DFT results

Compound  Case  Method  Remark  Infrared intensity (per cell, field normal to the surface) [km/mol]
a-SiO₂ surface at a coverage of 4.1 OH/nm²  band of the wag of CH2 bonded to two C (one mode per cell) at the reacting site after the step O-H* + O-Si(nPr)Cl2* → (O)2Si(nPr)Cl* + HCl (earlier: Si(nPr)Cl3 binds at O-H and loses Cl as HCl), 1.5 nm² supercell  DFT-PBEsol  not checked against measurements; one small patch, and a learned potential made the glass; the product may have lower forms  1.0